CaBiTaO5 (Pbca) by r2SCAN shifted to the HSE06 gap -> photon energy hν at the 1 per micron onset of direct absorption 4.54 eV, computed onset–gap separation (E_onset − E_gap) 0.21 eV, photon energy hν at the 10 per micron onset of direct absorption 4.98 eV, optical absorption coefficient for vertical transitions at a wavelength of 589 nm 0.00 per μm, limiting efficiency of a 0.5-micrometre-thick solar cell based on the direct absorption spectrum 0.0 %
Sn2CdO2Br2 (C2/m) by r2SCAN+rVV10 -> electron effective mass m* (in-plane) 0.36 m_e, electron DOS effective mass 0.78 m_e, electron effective density of states (Nc) at 300 K 1.7e+19 cm^-3, E_CB2 − E_CB1 0.42 eV, mh* 1.3 m_e, intralayer hole effective mass 1.2 m_e
SrLaMg2 (P4/mmm) by DFT (r2SCAN) -> elastic stiffness C11 61.2 GPa, elastic stiffness C12 0.2 GPa, elastic stiffness C13 20.4 GPa, elastic stiffness C33 35.8 GPa, elastic stiffness C44 27.7 GPa, elastic stiffness C66 11.0 GPa
InNF (C2/m) by r2SCAN+rVV10 -> mh* along b 0.59 m_e, a-axis hole effective mass 1.3 m_e
RuEuCa2O6 (Pc) by r2SCAN shifted to the HSE06 gap -> nb(589 nm) 2.46, index of refraction at 47° to the a-axis for a wavelength of 589 nm 2.47, n at 589 nm along the indicatrix axis 12° from the crystallographic c axis 2.62
ordered Cs0.5Li0.5PO3 (Fdd2) by DFT (r2SCAN) -> energy spacing of the two uppermost valence bands 0.00 eV
Mn2Te2Se (R-3m) by r2SCAN+rVV10 -> product of resistivity and electron mean free path along the least favourable axis 43.3 ×10⁻¹⁶ Ω m², transport spin polarisation 100 %
RhLi2KF6 (C2/c) by r2SCAN shifted to the HSE06 gap -> index of refraction at 16° to the a-axis for a wavelength of 589 nm 1.50, nb(589 nm) 1.53, n at 589 nm along the indicatrix axis 15° from the crystallographic c axis 1.54
Bi3Eu5 (P63/mcm) by r2SCAN+rVV10 -> distance between the nearest europium and bismuth atoms 3.24 Å
KSc(SeO3)2 (Pnma) by DFT (r2SCAN) -> volume 15.3 Å³/atom
Ag4Pd5Mg (P4/mmm) by DFT (r2SCAN) -> E_form -0.20 eV/atom
C12H18Cl4N2 (P-1) by r2SCAN+rVV10 -> average Bader charge of C 0.14 e, average Bader charge of H 0.10 e, average Bader charge of N -1.10 e, average Bader charge of Cl -0.33 e
MgInAlS4 (I-4) by r2SCAN shifted to the HSE06 gap -> ordinary index no at 589 nm (E ⊥ c) 2.21, RI at 589 nm (along c) 2.22
alpha-VO5S (P4/n) by r2SCAN+U+rVV10 -> S quadrupolar coupling constant CQ (absolute value) 3.39 MHz, highest S NQR frequency 1.69 MHz
Am3Cr4AcO12 (Pm) by r2SCAN+U -> volume 11.7 Å³/atom
Ga3CoYGe (I4mm) by DFT (r2SCAN) -> unscreened plasma frequency 3.39 eV, vF,rms 5.41 ×10⁵ m/s, figure of merit ρ0λ 24.2 ×10⁻¹⁶ Ω m², minimum plasma energy ħω_p 1.71 eV, ħω_p (max) 3.97 eV, resistivity–mean free path product along the best axis 17.9 ×10⁻¹⁶ Ω m²
CsSrVO4 (P21/m) by r2SCAN shifted to the HSE06 gap -> photon energy hν at the 1 per micron onset of direct absorption 5.78 eV, computed onset–gap separation (E_onset − E_gap) 0.11 eV, photon energy hν at the 10 per micron onset of direct absorption 5.84 eV, optical absorption coefficient for vertical transitions at a wavelength of 589 nm 0.00 per μm, limiting efficiency of a 0.5-micrometre-thick solar cell based on the direct absorption spectrum 0.0 %
AgCuPtMg3Y3 (P-6) by DFT (r2SCAN) (remark: metallic, and in good metals electrons carry most of the heat) -> ratio of bulk modulus to shear modulus 2.98, longitudinal sound velocity 4.08 km/s, vt 1.96 km/s, Debye velocity 2.21 km/s, Debye temperature 234 K, κph,min 0.57 W/m-K
Ta3TeBr4Cl3 (P3m1) by r2SCAN+rVV10 -> occupation n_4p per Br atom 5.3, DOS-weighted average of E − E_VBM over occupied Br 4p states -3.71 eV, occupation n_3p per Cl atom 5.2, DOS-weighted average of E − E_VBM over occupied Cl 3p states -5.19 eV
ZrPa5 (C2/m) by DFT (r2SCAN) -> volume 24.2 Å³/atom
Cr2MnSe3S (Cm) by r2SCAN shifted to the HSE06 gap -> RI (long-wavelength limit) 3.20, high-frequency dielectric constant 10.3, index of refraction at 589 nm 4.26, birefringence in the long-wavelength limit 0.111, birefringence (λ = 589 nm) 0.272, photon energy hν at the 1 per micron onset of direct absorption 1.61 eV
InNb3Ta (C2/m) by DFT (r2SCAN) -> Ta-5d N(EF) per eV per Ta atom 0.97, Nb-4d N(EF) per eV per Nb atom 1.08, In-5s N(EF) per eV per In atom 0.040, In-5p N(EF) per eV per In atom 0.27
Zr5BSb3 (P63/mcm) by DFT (r2SCAN) -> unscreened plasma frequency 2.43 eV, vF,rms 3.86 ×10⁵ m/s, figure of merit ρ0λ 33.7 ×10⁻¹⁶ Ω m², minimum plasma energy ħω_p 2.25 eV, ħω_p (max) 2.75 eV, resistivity–mean free path product along the best axis 25.4 ×10⁻¹⁶ Ω m²
CrMgSi4O10 (P4/ncc) by r2SCAN+U -> electron DOS effective mass 0.63 m_e, electron effective density of states (Nc) at 300 K 1.3e+19 cm^-3, ΔE to next CB (same spin) 0.23 eV, energy offset ΔE to the next same-spin valence band 0.00 eV